Calculated properties

* dissociation of adsorbed SiH3Cl into SiH2Cl* and H* on Si-terminated CoSi2(111) bearing 0.7 ⁱPr-DAD per nm², 1.49 nm² cell, iPr-dad: 1,4-diisopropyl-1,4-diazabutadiene: RPBE//rev-vdW-DF2 (remark: the saddle is mainly another motion than the bond's breaking; the clean surface's cell may differ in width; DFT didn't follow the whole path; the clean surface's value is doubtful) energy of the transition state less that on the clean surface, both relative to the gas 0.00 eV
* Hf(NMe2)4 adsorbed on bare tetragonal W2N(001), of the β-Mo2N type, coverage 0.68 per nm², intact: r2SCAN+rVV10 (remark: this method missed its lab check; the surface is metastable, as it has a lower form) adsorption energy (negative if bound) -4.88 eV
* reaction SiHCl3* → SiCl3* + H* on Si-terminated IrSi(011) (axes b < a < c) precovered with 19.1 Ir per nm², cell cross-section 1.57 nm^2: rev-vdW-DF2 (remark: this method missed its lab check on clean surfaces' barriers; it binds differently on the clean surface; further bonds break past the saddle) energy of the transition state less that on the clean surface, both relative to the gas 0.03 eV
* NbBr5(a) → NbBr4(a) + Br(a) on Si-terminated NbSi2(10-12) predosed to a coverage of 9.8 H atoms/nm², cell cross-section 1.53 nm^2: optB88-vdW//rev-vdW-DF2 (remark: the same calculation in rev-vdW-DF2 missed its lab check on clean surfaces' barriers; the surface itself rearranges; the layer rearranges into a higher form than its reference, and a lower one may exist) energy of the transition state relative to the gas-phase reactant -1.26 eV, energy of the transition state less that on the clean surface, both relative to the gas 1.34 eV
* the gas-phase dissociative ionization e⁻ + Zr(OMe)4(PH3) → Zr(OMe)3(PH3)⁺ + OCH3 + 2 e⁻: r2SCAN-D4//ωB97X-D3(BJ) (remark: not checked against measurements) thermochemical threshold energy at 0 K 9.15 eV
* the gas-phase ligand exchange InCl3 + SiF4 → InCl2F + SiClF3: transition-state theory with Eckart tunneling on CCSD(T)//ωB97X-D3(BJ) (remark: not checked against measurements; part of the path wasn't followed, so the barrier may be higher; its basis overbinds saddles with such heavy atoms, so the barrier is probably too low) log10 of the rate constant in cm³ molecule⁻¹ s⁻¹ (100 °C, high-pressure limit) -24.7, log10 of the rate constant in cm³ molecule⁻¹ s⁻¹ (200 °C, high-pressure limit) -21.9, log10 of the rate constant in cm³ molecule⁻¹ s⁻¹ (300 °C, high-pressure limit) -20.5, log10 of the rate constant in cm³ molecule⁻¹ s⁻¹ (400 °C, high-pressure limit) -19.5
* cyclo[CH2CH2CH2CHCH] adsorbed on Al-terminated D0₂₃-ZrAl3(110): detailed balance with unit sticking on optB88-vdW//rev-vdW-DF2 (remark: the same calculation in rev-vdW-DF2 missed its lab check on binding energies) log10 of the desorption rate constant in s⁻¹ (200 °C) 6.7, log10 of the desorption rate constant in s⁻¹ (300 °C) 8.5, log10 of the desorption rate constant in s⁻¹ (400 °C) 9.8
* cubic ordered AlSb0.75As0.25 (space group P-43m, #215), O_Sb center, atomically ordered alloy: r2SCAN+rVV10 with HSE06 band edges (remark: this method missed its lab check) highest stable charge 1 e, lowest stable charge -1 e
* bare Ti(0001), ordered monolayer of the thiol C12H26S (R-SH → RS* + ½ H2, R = dodecyl), 5.39 molecules per nm², 2 per cell: rev-vdW-DF2 (remark: not checked against measurements; r2SCAN+rVV10's magnetism here may be an artefact; without spin, though the layer may be magnetic) reaction energy per molecule (from the uncoated surface and the gas, negative if favourable) -3.72 eV, reaction energy per area (from the uncoated surface and the gas, negative if favourable) -20.0 eV/nm²
* amorphous In-Ga-O with In:Ga = 1:2, In atom (with a share of the trapped electrons; neighbours O at 2.13, 2.18, 2.23, 2.25 and 2.55 Å; nearest metal In at 2.86 Å; 4.11 Å from the defect) at an O vacancy holding one H (charge -1; as H on metal; the missing O was bonded to 3 Ga; nearest metals Ga at 1.9 Å, Ga at 2.1 Å, Ga at 2.4 Å, Ga at 2.7 Å and Ga at 3.4 Å): LAK ΔSCF on r2SCAN geometries (remark: not checked against measurements; a learned potential made the glass; it may ionize in a larger cell; metals trap two of the electrons, and in HSE06 such forms are almost never as stable as charge +1; without the cell's charged background, about 0.2 eV higher per unit of positive charge) core-level In 3d binding-energy shift (relative to its element's mean in the defect-free film) -0.69 eV
* tetragonal hafnium silicate (space group I41/amd, #141), Ni_Hf center, spin state with total moment 3 μB for defect charge -1 and 2 μB for defect charge -2: r2SCAN meta-GGA (remark: a real capture probably passes through an excited state; such barriers missed their lab check, and real ones can be far lower) Marcus capture barrier (hole capture at charge -2) 0.05 eV
* CuCl2(001), reaction Cu(OH)* + Cl* → Cu vacancy + CuCl(OH)(g) at a top Cu atom (originally bonded to 4 Cl), 1.67 nm^2 surface supercell: r2SCAN+rVV10 (remark: not checked against measurements; a lower magnetic state may exist) desorption energy of the etch product 3.84 eV